First-principles data

Formula  Space group  Method  Atomic volume [A^3/atom]
Re(NH₃)₂O(OH)₂·2H₂O  P2₁/c, no. 14  r2SCAN+rVV10  7.2
Ba₃CS  I4₁/amd, no. 141  r²SCAN  41.3